Calculated properties

With unimolecular rate theory on PBE0-D3(BJ), we obtain for gaseous Ir(Me-amd)(CO)2 (10 Pa in 100 Pa of N2, Me-amd: N,N'-dimethylacetamidinate) (remark: the same calculation in ωB97M-V missed its lab check on main-group rates) a log10 of the upper limit to the total single-step unimolecular decomposition rate in s⁻¹ at 100 °C of -22.8, a log10 of the upper limit to the total single-step unimolecular decomposition rate in s⁻¹ at 200 °C of -14.2, a log10 of the upper limit to the total single-step unimolecular decomposition rate in s⁻¹ at 300 °C of -8.5, a log10 of the upper limit to the total single-step unimolecular decomposition rate in s⁻¹ at 400 °C of -4.5 and a lower bound on the temperature at which the total one-step unimolecular decomposition rate reaches 0.01 s⁻¹ of 485 °C.